Calculated properties

1. tetragonal W7Mo (P-4m2), zirconium incorporated on the tungsten sublattice (site 2 of 3), 14.3% Zr: GGA-PBEsol density of electronic states g(E) within roughly 0.4 eV on either side of the Fermi level 0.620 states/eV per atom
2. rhombohedral Mg5Ge (R32), indium incorporated on the magnesium sublattice (next to 3 Ge and 9 Mg), 1 in 20: RPBE (remark: doubtful) density of electronic states g(E) within roughly 0.4 eV on either side of the Fermi level 0.441 states/eV per atom
3. orthorhombic Ag6ZnSn (Pmm2), neutral tin-on-zinc antisite, 32-atom cell: SCAN density of electronic states g(E) within roughly 0.4 eV on either side of the Fermi level 0.266 states/eV per atom
4. monoclinic Hf6NbVN8 (P2/m): GGA-PBE density of electronic states g(E) within roughly 0.4 eV on either side of the Fermi level 0.353 states/eV per atom, spin polarization near EF 8.42 %, maximum atom-resolved spin moment 1.508 μ_B
5. monoclinic HfZrTi2Si8 (Cm), neutral titanium-on-silicon antisite (site 2 of 6), 24-atom cell: r2SCAN+SOC density of electronic states g(E) within roughly 0.4 eV on either side of the Fermi level 0.282 states/eV per atom
6. rhombohedral CaHfAs2 (R-3m), neutral calcium monovacancy, under -0.5% of biaxial strain in the (0001) plane ({111} on the underlying cubic axes), 28-atom cell: GGA-PBEsol density of electronic states g(E) within roughly 0.4 eV on either side of the Fermi level 0.249 states/eV per atom
7. tetragonal Mo2CuAl5 (P4/mmm): GGA-PBE density of electronic states g(E) within roughly 0.4 eV on either side of the Fermi level 0.189 states/eV per atom
8. Ti2C (Fd-3m): GGA-PBE density of electronic states g(E) within roughly 0.4 eV on either side of the Fermi level 0.549 states/eV per atom
9. rhombohedral HfZr4N5 (R-3m): GGA-PBEsol density of electronic states g(E) within roughly 0.4 eV on either side of the Fermi level 0.322 states/eV per atom
10. tetragonal Pt3Fe (P4/mmm), neutral nitrogen interstitial, 32-atom cell: GGA-PBE density of electronic states g(E) within roughly 0.4 eV on either side of the Fermi level 0.936 states/eV per atom, total spin moment ms of the cell 0.000 μ_B, maximum atom-resolved spin moment 3.326 μ_B
11. hexagonal Ti3V2Si3 (P63/mcm), neutral titanium-on-vanadium antisite, 32-atom cell: GGA-PBE density of electronic states g(E) within roughly 0.4 eV on either side of the Fermi level 0.669 states/eV per atom
12. monoclinic LiNiP2O7 (C2), neutral lithium-on-phosphorus antisite, 33-atom cell: r²SCAN density of electronic states g(E) within roughly 0.4 eV on either side of the Fermi level 0.100 states/eV per atom, spin polarization near EF -19.98 %, total spin moment ms of the cell 5.001 μ_B, maximum atom-resolved spin moment 0.975 μ_B
13. tetragonal HgBa2CuO4 (P4/mmm), lanthanum incorporated on the barium sublattice, 1 in 8: GGA-PBEsol density of electronic states g(E) within roughly 0.4 eV on either side of the Fermi level 0.160 states/eV per atom
14. trigonal HfZrN2 (P3m1): r²SCAN density of electronic states g(E) within roughly 0.4 eV on either side of the Fermi level 0.247 states/eV per atom
15. MgAg2Cd (Fm-3m): RPBE density of electronic states g(E) within roughly 0.4 eV on either side of the Fermi level 0.275 states/eV per atom
16. Ir2Pd (I4/mmm), In substituting for Ir, 1 in 18: GGA-PBE density of electronic states g(E) within roughly 0.4 eV on either side of the Fermi level 1.199 states/eV per atom
17. covellite copper(II) sulfide (P63/mmc): GGA-PBE density of electronic states g(E) within roughly 0.4 eV on either side of the Fermi level 0.332 states/eV per atom
18. rhombohedral Fe (iron) (R-3m), cobalt at a substitutional site, under +4.5% of biaxial strain in the (111) plane, 11.1% Co: GGA-PBEsol density of electronic states g(E) within roughly 0.4 eV on either side of the Fermi level 0.830 states/eV per atom, spin polarization near EF 11.07 %, total spin moment ms of the cell 20.7 μ_B, maximum atom-resolved spin moment 2.415 μ_B
19. orthorhombic Co3Pt2Ni3 (Pmmm), palladium incorporated on the nickel sublattice (site 2 of 3), 16.7% Pd: GGA-PBEsol density of electronic states g(E) within roughly 0.4 eV on either side of the Fermi level 1.218 states/eV per atom, spin polarization near EF -59.69 %, total spin moment ms of the cell 16.67 μ_B, maximum atom-resolved spin moment 1.879 μ_B
20. trigonal Ag5Pb2O6 (P-31m), nitrogen incorporated on the oxygen sublattice, 5.56% N: GGA-PBEsol density of electronic states g(E) within roughly 0.4 eV on either side of the Fermi level 0.093 states/eV per atom
21. hexagonal TaMoS4 (P-6m2), neutral tantalum monovacancy, under +1% of biaxial strain in the (0001) plane, 24-atom cell: PBE+D3(BJ) density of electronic states g(E) within roughly 0.4 eV on either side of the Fermi level 0.295 states/eV per atom
22. tetragonal PtMn (P4/mmm), zinc incorporated on the platinum sublattice, 1 in 16: GGA-PBEsol (remark: not the ground state) density of electronic states g(E) within roughly 0.4 eV on either side of the Fermi level 0.686 states/eV per atom, spin polarization near EF -5.40 %, total spin moment ms of the cell 66.81 μ_B, maximum atom-resolved spin moment 3.712 μ_B
23. monoclinic PdNiSi2 (P21/m): GGA-PBEsol density of electronic states g(E) within roughly 0.4 eV on either side of the Fermi level 0.322 states/eV per atom
24. orthorhombic Cs2HgGeCl6 (Amm2), neutral chlorine monovacancy (next to 1 Ge and 1 Hg), 30-atom cell: GGA-PBEsol density of electronic states g(E) within roughly 0.4 eV on either side of the Fermi level 0.057 states/eV per atom
25. cubic Fe3InC (Pm-3m): LAK density of electronic states g(E) within roughly 0.4 eV on either side of the Fermi level 0.672 states/eV per atom, spin polarization near EF -62.14 %, maximum atom-resolved spin moment 2.398 μ_B
26. orthorhombic RhCu5Al6 (Pmmm): r²SCAN density of electronic states g(E) within roughly 0.4 eV on either side of the Fermi level 0.210 states/eV per atom
27. hcp aluminum: r²SCAN density of electronic states g(E) within roughly 0.4 eV on either side of the Fermi level 0.413 states/eV per atom
28. orthorhombic W2Si3Ge (Amm2): DFT-LDA density of electronic states g(E) within roughly 0.4 eV on either side of the Fermi level 0.157 states/eV per atom
29. Li2Mg (Cmcm), neutral Mg vacancy, 36-atom cell: r²SCAN density of electronic states g(E) within roughly 0.4 eV on either side of the Fermi level 0.452 states/eV per atom
30. tetragonal WSi2 (I4/mmm), Ni substituting for Si, under -3.6% of biaxial strain in the (001) plane, 5.56% Ni: DFT-LDA density of electronic states g(E) within roughly 0.4 eV on either side of the Fermi level 0.290 states/eV per atom
31. trigonal HfSeTe (P3m1), bismuth incorporated on the tellurium sublattice (site 3 of 3), 16.7% Bi: DFT-LDA density of electronic states g(E) within roughly 0.4 eV on either side of the Fermi level 0.287 states/eV per atom
32. hexagonal TaMoTe4 (P-6m2): rev-vdW-DF2 (remark: doubtful: the average over energy may be far from the value at the Fermi level itself, and can even change the other way) density of electronic states g(E) within roughly 0.4 eV on either side of the Fermi level 0.445 states/eV per atom